Computed values

crystal; space group; theory; result
In3Ga2Sn2; C2/m; r2SCAN meta-GGA; "number of electrons in occupied 5s states per In atom 1.3; DOS-weighted average of E − EF over occupied In 5s states -4.49 eV; number of electrons in occupied 5p states per In atom 1.6; DOS-weighted average of E − EF over occupied In 5p states -3.71 eV; number of electrons in occupied 4s states per Ga atom 1.2; DOS-weighted average of E − EF over occupied Ga 4s states -5.90 eV"
BaAg6Ge2; P4/mmm; r2SCAN meta-GGA; "number of electrons in occupied 5p states per Ba atom 6.0; DOS-weighted average of E − EF over occupied Ba 5p states -13.46 eV; number of electrons in occupied 4d states per Ag atom 9.9; DOS-weighted average of E − EF over occupied Ag 4d states -4.81 eV; number of electrons in occupied 4s states per Ge atom 1.6; DOS-weighted average of E − EF over occupied Ge 4s states -8.45 eV"
LaFe2Ga2C; P4/mmm; r2SCAN meta-GGA; "number of electrons in occupied 4s states per Ga atom 1.2; DOS-weighted average of E − EF over occupied Ga 4s states -6.85 eV; number of electrons in occupied 4p states per Ga atom 2.2; DOS-weighted average of E − EF over occupied Ga 4p states -2.95 eV; number of electrons in occupied 2p states per C atom 3.3; DOS-weighted average of E − EF over occupied C 2p states -4.02 eV"
Zr2InAl2; P4/mbm; r2SCAN meta-GGA; "number of electrons in occupied 3p states per Al atom 2.3; DOS-weighted average of E − EF over occupied Al 3p states -3.04 eV"
La6Zn5Ga; Cmmm; r2SCAN meta-GGA; "number of electrons in occupied 4s states per Ga atom 1.2; DOS-weighted average of E − EF over occupied Ga 4s states -5.89 eV; number of electrons in occupied 4p states per Ga atom 2.1; DOS-weighted average of E − EF over occupied Ga 4p states -1.36 eV"
ZrAu5; P-62m; r2SCAN meta-GGA; "number of electrons in occupied 4d states per Zr atom 3.1; DOS-weighted average of E − EF over occupied Zr 4d states -2.91 eV; number of electrons in occupied 5d states per Au atom 9.7; DOS-weighted average of E − EF over occupied Au 5d states -4.71 eV"
Cs2Tl3AgF12; R-3m; r2SCAN meta-GGA; "number of electrons in occupied 5p states per Cs atom 6.0; VBM-referenced center of mass of the occupied Cs 5p partial DOS -6.85 eV; number of electrons in occupied 6s states per Tl atom 0.6; VBM-referenced center of mass of the occupied Tl 6s partial DOS -6.58 eV; number of electrons in occupied 6p states per Tl atom 0.5; VBM-referenced center of mass of the occupied Tl 6p partial DOS -4.44 eV"
Ag3SnSb; P2_1/m; r2SCAN meta-GGA; "number of electrons in occupied 4d states per Ag atom 9.8; DOS-weighted average of E − EF over occupied Ag 4d states -5.19 eV; number of electrons in occupied 5s states per Sn atom 1.7; DOS-weighted average of E − EF over occupied Sn 5s states -7.22 eV; number of electrons in occupied 5p states per Sn atom 2.9; DOS-weighted average of E − EF over occupied Sn 5p states -3.37 eV"
Ga2(TeO3)3·3H2O; R3c; r2SCAN meta-GGA; "number of electrons in occupied 4s states per Ga atom 0.5; VBM-referenced center of mass of the occupied Ga 4s partial DOS -6.39 eV; number of electrons in occupied 4p states per Ga atom 0.8; VBM-referenced center of mass of the occupied Ga 4p partial DOS -4.23 eV; number of electrons in occupied 1s states per H atom 0.4; VBM-referenced center of mass of the occupied H 1s partial DOS -7.39 eV"
SrLa2In3; P4/mmm; r2SCAN meta-GGA; "number of electrons in occupied 5p states per In atom 2.2; DOS-weighted average of E − EF over occupied In 5p states -1.43 eV"
trigonal SmH3; -; r2SCAN meta-GGA; "number of electrons in occupied 5d states per Sm atom 1.9; VBM-referenced center of mass of the occupied Sm 5d partial DOS -3.44 eV; number of electrons in occupied 1s states per H atom 1.2; VBM-referenced center of mass of the occupied H 1s partial DOS -3.59 eV"
PdSb2O6; P-31m; r2SCAN meta-GGA; "number of electrons in occupied 4d states per Pd atom 8.4; VBM-referenced center of mass of the occupied Pd 4d partial DOS -1.67 eV; number of electrons in occupied 5s states per Sb atom 0.7; VBM-referenced center of mass of the occupied Sb 5s partial DOS -8.65 eV; number of electrons in occupied 5p states per Sb atom 1.1; VBM-referenced center of mass of the occupied Sb 5p partial DOS -5.25 eV"
La2FeSi2; C2/m; r2SCAN meta-GGA; "number of electrons in occupied 5d states per La atom 2.3; DOS-weighted average of E − EF over occupied La 5d states -2.14 eV; number of electrons in occupied 4f states per La atom 0.2; DOS-weighted average of E − EF over occupied La 4f states -1.59 eV; number of electrons in occupied 3d states per Fe atom 6.7; DOS-weighted average of E − EF over occupied Fe 3d states -2.72 eV"
YNi2IrB; P4/mmm; r2SCAN meta-GGA; "number of electrons in occupied 2p states per B atom 2.8; DOS-weighted average of E − EF over occupied B 2p states -4.84 eV"
Ni2Cu3Ga8; Cmmm; r2SCAN meta-GGA; "number of electrons in occupied 4p states per Ga atom 2.2; DOS-weighted average of E − EF over occupied Ga 4p states -4.11 eV"
Pr2CoTiO6; P2_1/c; r2SCAN+U; "number of electrons in occupied 2p states per O atom 5.0; VBM-referenced center of mass of the occupied O 2p partial DOS -2.77 eV"